Calculated properties

Task: estimate the r2SCAN result for ScNi₅P [P4/mmm, No. 123].
Answer: unscreened plasma frequency 2.84 eV, root-mean-square Fermi velocity 3.57 ×10⁵ m/s, electrical resistivity times electron MFP 25.9 ×10⁻¹⁶ Ω m², minimum plasma frequency 2.68 eV, maximum plasma frequency 3.13 eV and figure of merit ρλ along the optimal transport axis 21.4 ×10⁻¹⁶ Ω m²

Q: What does r2SCAN give for YZrSn [P4/nmm]?
A: The density of states at the Fermi energy is 0.62 per eV per atom.

Q: What does r²SCAN+rVV10 give for C₄H₈N₄ [P2₁/c, No. 14]?
A: The compression modulus is 13 GPa.

Task: estimate the r2SCAN result for GdCdTiSbO₇ [Imma, No. 74].
Answer: titanium 3d occupation number per atom 1.9, occupied Ti 3d band center relative to the valence band maximum -3.10 eV, antimony 5s occupation number per atom 0.6, occupied Sb 5s band center relative to the valence band maximum -7.85 eV, antimony 5p occupation number per atom 1.0 and occupied Sb 5p band center relative to the valence band maximum -4.52 eV

Task: estimate the r²SCAN+rVV10 result for Al3AsTe3 [Cm].
Answer: principal EFG component Vzz at the As site -1.73 ×10²¹ V/m², EFG asymmetry parameter η at the As site 0.89, magnitude of CQ(As) 13.0 MHz and highest pure quadrupole resonance frequency of arsenic 7.33 MHz

Task: estimate the r²SCAN+U result for Li₂NiO₂ [Immm, No. 71].
Answer: mean Li Bader volume 2.9 Å3, mean Ni Bader volume 13.3 Å3 and mean O Bader volume 13.5 Å3

Task: estimate the HSE06 result for Rb2KHfOF5 [I4mm].
Answer: theoretical Eg (direct) 6.03 eV, theoretical band gap including spin-orbit coupling 6.01 eV and theoretical direct band gap with SOC 6.01 eV

Task: estimate the r2SCAN result for LaMgGa₃ [I4̄m2, No. 119].
Answer: volume per atom 21.2 Å³/atom

Q: What does HSE06 give for RbK₂MgCl₅ [Immm, No. 71]?
A: The theoretical band gap Eg is 6.11 eV.

Q: What does r2SCAN give for Ba₂AgSn [Fm3̄m, No. 225]?
A: The L* (CIELAB colour) is 75, the a* value is -5, the b* (CIELAB color) is -8 and the CIELAB chroma C* is 9.

Task: estimate the r²SCAN+rVV10 result for NiPtS₄ [P2/m, No. 10].
Answer: Fermi-level density of states g(EF) in the presence of SOC 0.03 per eV per atom and E_coh (SOC) 4.14 eV per atom

Task: estimate the r2SCAN result for potassium ferricyanide (red prussiate of potash), 1M polytype.
Answer: hole band mass in a direction inclined at 7° to [100] 15 mₑ, hole effective mass along the b axis 38 mₑ and effective mass of holes at 7° to the ab-plane normal 41 mₑ